First-principles data

[rev-vdW-DF2//r2SCAN+rVV10] hydroxylated In2O3 (bixbyite) (111), 3.4 bridging OH/nm^2, reaction O-H* + InMe3 → O-InMe2* + CH4 (first ligand exchange), 1.78 nm² cell (remark: r2SCAN+rVV10 missed its lab check on barriers): Ea from the adsorbed state = 0.59 eV, apparent activation energy (TS relative to the separated reactants) = -0.59 eV, activation energy of the reverse reaction starting from an intermediate = 1.26 eV, energetic span of the reaction path, desorption included (largest rise from any state to a later one) = 0.65 eV
[r2SCAN+rVV10] clean Si(001)-2×1 with a single Sb atom immediately beneath the site, reaction Si2H6(g) → Si2H5* + H* (dissociative adsorption) at the two atoms of one dimer (bare Si and bare Si), 2.36 nm² cell (remark: this method missed its lab check on barriers; its electronic state is in doubt): Ea from the adsorbed state = 0.32 eV, apparent activation energy (TS relative to the separated reactants) = -0.28 eV, reverse activation barrier Ea(rev) = 2.09 eV, overall activation energy, largest rise from any state to a later one = 0.32 eV
[RPBE//r2SCAN+rVV10] hydrogen-passivated silicon (110) surface outside the reaction site, reaction Ge2H5* → GeH* + GeH4(g) (elimination from an adsorbed fragment; the group's GeH3 leaves with one of its own H atoms) at two bonded surface atoms (Ge-Ge2H5 and Ge-H), 1.25 nm² cell (remark: not checked against measurements; the products lie above the transition state; the saddle covers only part of the step): Ea = 1.37 eV, energetic span of the reaction path, desorption included (largest rise from any state to a later one) = 1.37 eV
[ωB97M-V//r2SCAN+rVV10] amorphous SiO2 with 4.1 OH per nm², reaction O-SiH2(NEt2)* → O-SiH2(NHEt)* + CH2=CH2 (alkene elimination; following O-H* + SiH2(NEt2)2 → O-SiH2(NEt2)* + HNEt2; the grafted Si is bonded to one O of the surface), 1.45 nm² cell (remark: not checked against measurements; one patch of a glass that a learned potential made): Ea = 2.26 eV, Ea,rev (from adsorbed products) = 1.43 eV
[r2SCAN+rVV10] Pt(111), with a quarter layer of O in fcc hollows (2×2), reaction RuCp2 → C10H9Ru* + H* (dissociative adsorption), 1.07 nm² cell (remark: this method missed its lab check on barriers; a higher saddle may lie on the way; its electronic state is in doubt; the saddle covers only a later part of the step): activation energy from the start of the reaction path = 0.01 eV, apparent activation energy (TS relative to the separated reactants) = -1.10 eV, reverse activation barrier Ea(rev) = 0.13 eV, overall activation energy, largest rise from any state to a later one = 0.01 eV
[r2SCAN+rVV10] NH2/NH-terminated β-Si3N4(0001) (6.0 NH2/nm², 6.0 NH/nm²), etch step (*N)2(*NH)SiF + HF(g) + H2O(g) → (*N)2SiF2···*NH2 + H2O(g) (HF adding across the Si-N back bond (to *NH), with H2O as the proton's relay; biaxially strained by +4%), 1.62 nm² cell (remark: this method missed its lab check on barriers; the saddle covers only part of the step): Ea (from the adsorbed state) = 1.12 eV, E(TS) − E(separated reactants) = -0.11 eV, Ea,rev (from adsorbed products) = 0.63 eV, overall reaction barrier, taken as the greatest climb from any state to a later one on the energy profile including desorption = 1.16 eV
[HSE06-D3(BJ)//r2SCAN+rVV10] Si(111) surface with each topmost Si atom bonded to one H atom, etch step (*Si)SiHCl2 + HF(g) + H2O(g) → *SiH + H2O(g) + SiHCl2F(g) (HF breaking the last Si-Si back bond, with H2O as the proton's relay), 1.15 nm² cell (remark: r2SCAN+rVV10 missed its lab check on barriers; a lower path may exist): Ea (from the adsorbed state) = 2.18 eV, E(TS) − E(separated reactants) = 1.41 eV, Ea,rev (from adsorbed products) = 2.70 eV
[r2SCAN+rVV10] Ge(100)-(2×1) slab fully Cl-capped at the dimers, one Cl per dimer atom, etch step (*Ge)2(*GeCl)GeCl + H(g) → (*Ge)(*GeCl)GeHCl + *Ge• (H• breaking the Ge-Ge back bond), 1.28 nm² cell (remark: this method missed its lab check on barriers; no saddle was found; semilocal DFT tends to lower or remove radicals' barriers): activation energy from the initial state = 0.00 eV
[RPBE//r2SCAN+rVV10] Ru(0001) with O adatoms occupying 25% of the hcp hollow sites in a (2×2) array, reaction SiMe3(NMe2) → SiMe3* + NMe2* (SiMe3(NMe2) = (dimethylamino)trimethylsilane), 1.01 nm² cell (remark: r2SCAN+rVV10 missed its lab check on barriers; a higher saddle may lie on the way): activation barrier relative to the adsorbed state = 1.12 eV, apparent barrier (transition state vs. separated reactants) = 1.87 eV
[r2SCAN+rVV10] GeS2 with an amorphous structure, reaction Ge-S + H2O → Ge-OH + H-S of one molecule with one Ge-S bond, at the bond with the lowest transition state found (remark: barely checked against measurements; a learned potential made the glass; probably about 0.2 eV too low, to judge by coupled cluster on molecules; the attacked bond doesn't fully break): barrier height from the molecule's lowest-energy configuration adjacent to the bond = 1.15 eV
[r2SCAN+rVV10] bare Cu(111), reaction B2H6 → H* + B2H5* (dissociative adsorption), 0.88 nm² cell (remark: this method missed its lab check on barriers): Ea from the adsorbed state = 0.35 eV, apparent activation energy (TS relative to the separated reactants) = 0.08 eV, reverse activation barrier Ea(rev) = 0.66 eV, overall activation energy, largest rise from any state to a later one = 0.35 eV
[rev-vdW-DF2//r2SCAN+rVV10] amorphous MoO3 with 4.1 OH per nm² (a model of molybdenum's native oxide), reaction C6H11O* + H* → C6H12O at a full inhibitor layer of 3-hexyne (bound by hexyne + H* → C6H11*; 2.7 per nm²), 1.46 nm² cell (remark: r2SCAN+rVV10 missed its lab check on layers' densities and losses; one patch of a glass that a learned potential made; the reference surface relaxed to a lower form): Ea = 1.20 eV, ΔEr (products adsorbed on the surface) = 0.80 eV, E_rxn, separated final state = 2.47 eV, desorption energy of the gaseous by-product = 1.67 eV